With r²SCAN+rVV10, we obtain for Ba5PSb2 (space group C2/c, no. 15) a net spin moment of 0.12 μB per atom.

Calculations on Hf2VB2 (space group P4/mbm) with r²SCAN yield a net spin moment of 0.00 μB per atom.

With r²SCAN+rVV10, we obtain for RbCeCdS3 (space group Cmcm) a net spin moment of 0.00 μB per atom.

With r²SCAN, we obtain for CrNi12V3 (space group P4/mmm, no. 123) a net spin moment of 0.34 μB per atom.

Calculations on NiCu2Zn3 (space group P4/mmm) with r²SCAN yield a net spin moment of 0.02 μB per atom.

With r²SCAN+rVV10, we obtain for C5H5CuN3O6 (space group C2/c, no. 15) a net spin moment of 0.00 μB per atom.

With r²SCAN, we obtain for Al4Pd5Zr (space group P4/mmm, no. 123) a net spin moment of 0.01 μB per atom.

Calculations on CdF6Re (space group R-3, no. 148) with r²SCAN yield a net spin moment of 0.00 μB per atom.

With r²SCAN+U, we obtain for Fe2Na3O6Pd (space group C2/m, no. 12) a net spin moment of 0.00 μB per atom.

Calculations on AgCl6KMo (space group P-31c, no. 163) with r²SCAN+U+rVV10 yield a net spin moment of 0.22 μB per atom.

Calculations on Br5GeMnRb (space group C2/c, no. 15) with r²SCAN+U+rVV10 yield a net spin moment of 0.00 μB per atom.

With r²SCAN, we obtain for AuRh2V2 (space group P4/mbm, no. 127) a net spin moment of 0.00 μB per atom.

With r²SCAN+rVV10, we obtain for Ac3K4NpTe8 (space group R-3m, no. 166) a net spin moment of 0.25 μB per atom.

Calculations on Ba3Nb2O9Pu (space group P-3m1, no. 164) with r²SCAN yield a net spin moment of 0.00 μB per atom.

Calculations on C4H4CuN2O4Re (space group P2_1/c, no. 14) with r²SCAN+rVV10 yield a net spin moment of 0.00 μB per atom.

Calculations on BaIrNa (space group R-3m, no. 166) with r²SCAN yield a net spin moment of 0.00 μB per atom.

With r²SCAN, we obtain for Ca2O6PtRu (space group C2/m, no. 12) a net spin moment of 0.00 μB per atom.

With r²SCAN, we obtain for F5Pu2 (space group Ibam, no. 72) a net spin moment of 0.00 μB per atom.

Calculations on Co4Ni8Rh (space group C2/m, no. 12) with r²SCAN yield a net spin moment of 1.11 μB per atom.

Calculations on YbV4O8 (space group P21/c) with r²SCAN+U yield a net spin moment of 0.46 μB per atom.

With r²SCAN+rVV10, we obtain for Br3K4N2 (space group C2/c, no. 15) a net spin moment of 0.11 μB per atom.

Calculations on Co3Rh (space group Pmmn) with r²SCAN yield a net spin moment of 1.61 μB per atom.

Calculations on F2Mn3O4 (space group P-1, no. 2) with r²SCAN+U yield a net spin moment of 1.22 μB per atom.

With r²SCAN+U+rVV10, we obtain for TiBr2 (titanium dibromide) (space group P-3m1, no. 164) a net spin moment of 0.00 μB per atom.